1. Na2TiBr6 (R3): r2SCAN+rVV10 net magnetic moment 0.00 μB/atom